Eu3Co3Zn in Cmcm, orthorhombic
functional: PBE+U
mean atomic volume: 21.9 Å³/atom

Cd2GaTaBi4 in Pmm2, orthorhombic
functional: r2SCAN meta-GGA
mean atomic volume: 35.2 Å³/atom

In2PAs in P-4m2, tetragonal, +1.5% [001] uniaxial strain
functional: r2SCAN meta-GGA
mean atomic volume: 27.2 Å³/atom

YLuAl2O6 in P-3m1, at 5 GPa
functional: PET-OMat-S+D3(BJ) (machine-learned potential)
mean atomic volume: 11.2 Å³/atom